Simulation summary

HfNBr/SnSb2Te4 bilayer was studied in r²SCAN+rVV10 with HSE06 band edges (remark: this method failed a lab check: barrier for holes), where its valence band discontinuity ΔEv (positive if higher in SnSb2Te4) equals 2.01 eV.
P6_422 TaSi2 (10-10) on I4/mmm CaO2 (001) was studied in r²SCAN+rVV10, where its shortest nearest-neighbor distance across the interface equals 1.62 Å and its interface dipole Δ equals 2.23 eV.